* AtCl3 in No. 36: r2SCAN+D3(BJ) (remark: doubtful: it relaxed to a cell whose proportions differ from the given one's by over 8%) atomic volume 31.6 Å3/atom
* BaAs3 in P21/c, (010) surface, 15.7 Å film: HSE calculated electronic band gap 0.00 eV
* Ca2Pd3Ag in No. 166: GGA-PBEsol near-Fermi-level density of states (DOS, window half-width ≈ 0.4 eV) 0.422 states/eV per atom, shear modulus (VRH average) 40.91 GPa, E_Hill 107.8 GPa, C11 160.5 GPa, C12 68.26 GPa, C13 64.73 GPa
* FeRhCu2 in I-4m2, (100) surface, 5.5 Å film: HSE (remark: doubtful: it includes the strain energy of another functional's geometry) surface energy γ 1.83 J/m^2